N on O's site in amorphous In-Ga-Zn oxide (In:Ga:Zn = 5:1:3), at an O site originally bonded to Zn at 1.99 Å, In at 2.08 Å, Zn at 2.12 Å, In at 2.19 Å, Fermi level at the conduction band minimum, against ½N2 and ½O2 / r2SCAN meta-GGA (remark: a learned potential made the glass; not checked against measurements, and a related check on crystals missed; one site in one model; may include the glass's own relaxation) / ΔEf (charge +1): 4.85 eV / ΔEf (charge -1): 4.19 eV
SiCl3 adsorbed on the W(110) surface / r2SCAN+rVV10//rev-vdW-DF2 (remark: the same calculation in rev-vdW-DF2 missed its lab check; some starts fell apart, so it may be short-lived) / formation energy taking HCl(g), SiH4(g) and H2(g) as reference states: -4.71 eV
CH3CH2CH2CH2 adsorbed on Ru(10-15) / optB88-vdW//rev-vdW-DF2 (remark: the same calculation in rev-vdW-DF2 missed its lab check) / formation energy with CH4(g) and H2(g) as reference states: 1.51 eV
CH3N(CH2)NH2 adsorbed on the Cu(111) surface / r2SCAN+rVV10//rev-vdW-DF2 (remark: the same calculation in rev-vdW-DF2 missed its lab check) / formation energy taking CH4(g), NH3(g) and H2(g) as reference states: 3.34 eV
low-density a-InGaZnO4 (5.53 g/cm³) with interstitial F, fluoride site in the -1 state, F–cation distances 2.20 Å (In), 2.20 Å (In), 2.30 Å (Zn), EF at the CB edge, w.r.t. ½F2 / r2SCAN meta-GGA (remark: a learned potential made the glass; not checked against measurements; one site in one model) / ΔEf (charge -1): -3.19 eV
Ir(CH2CCH2) adsorbed on the Ir(111) surface / r2SCAN+rVV10//rev-vdW-DF2 (remark: the same calculation in rev-vdW-DF2 missed its lab check) / formation energy w.r.t. Ir(s) + CH4(g) + H2(g): 3.99 eV
interstitial H near the interface of Si3N4 on the polar faces of GaN, 0.0 Å into the amorphous Si3N4 from interface 2, the N face, (000-1), of GaN against Si3N4, bonded to 1 N at charge +1, bonded to 1 N at charge -1, Fermi level at the VBM of GaN, against H2 molecules / r2SCAN meta-GGA (remark: one site in one model; the H stays a proton, with its electrons on the stack's own atoms; not checked against measurements) / ΔEf, charge state 0: 0.76 eV / ΔEf, charge state -1: 0.98 eV
MoO2(CH3)Cl adsorbed on the Mo(111) surface / optB88-vdW//rev-vdW-DF2 (remark: the same calculation in rev-vdW-DF2 missed its lab check; some starts fell apart, so it may be short-lived) / formation energy E_f with respect to solid molybdenum and gaseous CH4, HCl, H2O and H2: -5.01 eV
an interstitial H2 molecule in amorphous In-Ga oxide (In:Ga = 2:1), mean over sites beside voids, Fermi level at the conduction band minimum, against H2 gas / HSE06 hybrid DFT (remark: a learned potential made the glass; not checked against measurements) / defect formation energy for undissociated H2 at charge 0: 0.37 eV
interstitial oxygen in amorphous gallium zinc oxide (Ga:Zn = 1:5), at a site where it rests at charge 0 as a peroxide ion, with O bonded to Zn at 1.97 Å, Zn at 2.26 Å, Zn at 2.31 Å, Zn at 2.35 Å, and O bonded to Zn at 2.01 Å, Zn at 2.16 Å, Fermi level at the conduction band minimum, against ½O2 / HSE06 hybrid DFT (remark: a learned potential made the glass; not checked against measurements, and a related check on crystals missed; one site in one model) / ΔEf (charge 0): 0.62 eV / ΔEf (charge -2): -1.43 eV
SiClF on Co/Si-terminated CoSi2(110) / optB88-vdW//rev-vdW-DF2 (remark: the same calculation in rev-vdW-DF2 missed its lab check) / formation energy relative to HF(g), SiH4(g), HCl(g) and H2(g): -2.73 eV
CH adsorbed on Ni/Si-terminated NiSi(111) precovered with 13.0 Si per nm², 1.16 nm² cell / rev-vdW-DF2 (remark: this method missed its lab check on clean surfaces) / formation energy with CH4(g) and H2(g) as reference states: 1.00 eV / change in adsorption energy relative to the clean surface (positive = weaker binding): 0.06 eV
CNH2 on Si-terminated Mo3Si(110) / optB88-vdW//rev-vdW-DF2 (remark: the same calculation in rev-vdW-DF2 missed its lab check) / formation energy taking CH4(g), NH3(g) and H2(g) as reference states: 1.49 eV
O_i in a-In-Ga-Zn-O (In:Ga:Zn = 2:1:1), at a site where it rests at charge 0 as a peroxide ion, with O bonded to In at 2.19 Å, In at 2.19 Å, and O bonded to Zn at 1.94 Å, Zn at 2.04 Å, Fermi level at the conduction band minimum, against ½O2 / HSE06 (relaxed in HSE06) (remark: a learned potential made the glass; not checked against measurements, and a related check on crystals missed; one site in one model) / ΔEf (charge 0): 0.84 eV / ΔEf (charge -1): 0.22 eV / ΔEf (charge -2): -1.08 eV
F_i in a-Ga2O3, fluoride site at q = -1, F–Ga bond lengths 2.05 and 2.05 Å, Fermi level at the CBM, referenced to ½F2 / r2SCAN meta-GGA (remark: a learned potential made the glass; not checked against measurements; one site in one model) / ΔEf (charge -1): -3.34 eV
H interstitial near the interface of SiO2 and Si0.75Ge0.25(110) strained to Si, 0.1 Å into the Si0.75Ge0.25 from interface 2, bonded to 2 Si at charge +1, bonded to 1 Si at charge -1, Fermi level at the VBM of Si0.75Ge0.25, against H2 molecules / r2SCAN meta-GGA (remark: one site in one model; its depth differs with its charge; not checked against measurements) / ΔEf, charge state +1: 0.98 eV
Co(CO)2 adsorbed on Al/Co-terminated CoAl(110) / optB88-vdW//rev-vdW-DF2 (remark: the same calculation in rev-vdW-DF2 missed its lab check) / formation energy relative to Co(s), CH4(g), H2O(g) and H2(g): 2.16 eV
O_i in a-In-Ga-Zn-O (In:Ga:Zn = 1:4:1), at a site where it rests at charge 0 as a peroxide ion, with O bonded to Ga at 1.90 Å, Zn at 2.00 Å, and O bonded to Ga at 2.00 Å, Ga at 2.18 Å, Fermi level at the conduction band minimum, against ½O2 / HISS (remark: a learned potential made the glass; not checked against measurements, and a related check on crystals missed; one site in one model) / ΔEf (charge 0): 1.51 eV / ΔEf (charge -2): -3.07 eV
interstitial N2 in a-InGaZnO with In:Ga:Zn = 5:1:6, cavity-adjacent site, molecular η¹-N2 when q = 0, terminal N not metal-coordinated, bound N at r(Zn–N) = 2.46 Å, EC − EF = 0, relative to N2(g) / HSE06 (relaxed in HSE06) (remark: a learned potential made the glass; not checked against measurements; without dispersion; one site in one model; includes a lasting rearrangement of the glass) / ΔEf (charge 0): 1.46 eV
cyclic C(CH3)CH2CH2CH2CH2 adsorbed on the Rh(111) surface / r2SCAN+rVV10//rev-vdW-DF2 (remark: the same calculation in rev-vdW-DF2 missed its lab check; some starts fell apart, so it may be short-lived; the slab's lower magnetic state isn't used) / formation energy with CH4(g) and H2(g) as reference states: 4.14 eV
one added water molecule (whole or as two hydroxyls) in amorphous Ga-Zn oxide (Ga:Zn = 5:1), at a site beside a void where it rests at charge 0 as two hydroxyls, with O bonded to Ga at 1.90 Å, Ga at 1.93 Å, Zn at 2.18 Å, and O bonded to Ga at 1.89 Å, Fermi level at the conduction band minimum, against water vapour / HISS (remark: a learned potential made the glass; not checked against measurements, and a related check on crystals missed; without dispersion; one site in one model; includes a lasting rearrangement of the glass) / ΔEf (charge 0): -0.85 eV
NiI adsorbed on Al/Ni-terminated NiAl(110) / optB88-vdW//rev-vdW-DF2 (remark: the same calculation in rev-vdW-DF2 missed its lab check) / formation energy w.r.t. Ni(s) + HI(g) + H2(g): -0.91 eV
Al(Me-amd)I adsorbed on Al/Sc-terminated Al3Sc(111), Me-amd: N,N'-dimethylacetamidinate / rev-vdW-DF2 (remark: this method missed its lab check) / formation energy E_f with respect to solid aluminum and gaseous CH4, NH3, HI and H2: 0.88 eV
SiBr2CH3 adsorbed on Si-terminated NbSi2(10-12) / RPBE//rev-vdW-DF2 (remark: the same calculation in rev-vdW-DF2 missed its lab check; some starts fell apart, so it may be short-lived) / formation energy relative to CH4(g), SiH4(g), HBr(g) and H2(g): -1.14 eV